Simulation summary

Cu2InGaO4 (space group P-3m1) by GGA-PBE -> volume 12.9 Å³/atom
ZrHfGe2O8 (space group I-4), uniaxial strain ∥ [110]: -1% by HSE06@PBE -> calculated band gap Eg 5.90 eV
Pb2SSe, two-dimensional crystal, under an in-plane biaxial strain of +0.75% by WC (remark: doubtful) -> VBM depth below vacuum 4.49 eV
Mn4Se3Te, two-dimensional crystal by GGA-PBEsol -> cell length a 3.631 Å, unit cell dimension b 6.997 Å, nearest-neighbor distance averaged over all atoms 2.365 Å, vertical height h between the lowest and highest atoms 3.326 Å
elpasolite LaLiCs2I6 by r2SCAN meta-GGA -> crystal density 4.243 g/cm^3, nearest-neighbor distance averaged over all atoms 3.266 Å, cell length a 12.24 Å, ⟨d⟩ from the I site to its 2 NNs 3.061 Å [expt.: LaLiCs2I6 (elpasolite, Fm-3m): density 4.3 g/cm³ (approximate value, Ce-doped)]
ScTi3N4 (space group Pm-3m) by revTPSS -> DOS near EF (about ±0.2 eV) 0.379 states/eV per atom
HfMoN2 (space group C2/m) by r2SCAN meta-GGA -> ⟨d⟩ from the Mo site to its 6 NNs 2.196 Å
BAlP2 (space group P-4m2) by PET-MAD-S 1.6 (machine-learned potential) -> C44 96.13 GPa
In2SrSi2 (space group P4mm) by TPSS (remark: doubtful: it includes the strain energy of another functional's geometry) -> heat of formation 0.01 eV per atom
Nb2S5 (space group Cmmm) by SevenNet-l3i5 (machine-learned potential) (remark: doubtful: it relaxed to a cell whose proportions differ from the given one's by over 8%; without LO-TO splitting) -> maximum zone-center phonon frequency (no LO-TO splitting) 371 cm^-1
ScInCs2H6 (space group Fm-3m) by GGA-PBEsol -> heat of formation -0.15 eV per atom
Mg3Pb2As2O2 (space group I4/mmm) by GGA-PBEsol -> volume 18.3 Å³/atom